| Compound | Symmetry | System | Functional | Remark | Se 3d core-level binding energy shift from the defect-free crystal [eV] | Initial-state component of the selenium 3d XPS chemical shift, referenced to the defect-free host [eV] | Final-state contribution to the Se 3d core-level shift relative to the perfect crystal [eV] |
|---|---|---|---|---|---|---|---|
| zinc-blende ZnSe | F-43m | Cu on Zn's site, charge -1, atom: Se with 1 Cu at 2.41 Å and 3 Zn at 2.42 Å, 2.4 Å from the defect | r²SCAN ΔSCF | such values missed their lab check, which had only other elements | -0.62 | -0.61 | -0.01 |